When the W (bcc) grain boundary (Σ3, twist, (110) plane) with C solute (one solute atom per 0.85 nm²) is calculated with RPBE (remark: the same calculation in r2SCAN missed its lab check), the min E$_{seg}$ vs. interstitial solute in bulk W (E$_{seg}$ < 0: segregation favored) is -1.47 eV.